According to HSE, an In atom occupying an Al lattice site in zinc-blende aluminum phosphide [F-43m] has a nearest-neighbor In-P distance (charge state 0) of 2.51 Å and an off-centre displacement of the In atom at charge 0 of 0.04 Å.